Calculated properties

When orthorhombic Sr2InNbS6 in Pmm2 is calculated with PET-OMat-S (machine-learned potential) (remark: without LO-TO splitting), the highest-frequency Γ mode without LO–TO splitting is 418 1/cm.